compound; space group; method; magnetization M [μB per atom]
Sb2O5; I-4, tetragonal; DFT-r2SCAN; 0.00
CaEu3N2H2; Cm, monoclinic; DFT-r2SCAN; 2.62
Ag3AsS4; I-42m, tetragonal; r2SCAN+rVV10; 0.00
Tl3MoCl5; C2, monoclinic; DFT-r2SCAN; 0.00
FeCr(BO3)2; R-3, rhombohedral; r2SCAN+U; 0.20
Li5Tc3O13; P63; DFT-r2SCAN; 0.00
Ti5VGa2; P-4m2, tetragonal; DFT-PBEsol; 0.00
LuBi2O4Br; P4/mmm, tetragonal; r2SCAN+rVV10; 0.00
Cd2AlPN4; I-42m, tetragonal; r2SCANh; 0.00
Cu2HgI4; P-42m, tetragonal; r2SCAN+rVV10; 0.00
TeO2; Pnma, orthorhombic; r2SCAN+D4; 0.00
ScNbC2; P6_3/mmc, hexagonal; DFT-r2SCAN; 0.00
LiAlSiO4; Pna21; DFT-r2SCAN; 0.00
RuInGa2; P4_2/mnm, tetragonal; DFT-r2SCAN; 0.00
Ba3In2O6; I4/mmm, tetragonal; DFT-HSE06; 0.00
FeCoPt2; P4/mmm; DFT-PBE; 1.40